{"compound": "BaMgGa", "space_group": "P4/nmm", "method": "HSE06", "density of states within about 0.4 eV of the Fermi energy [states/eV per atom]": 0.571}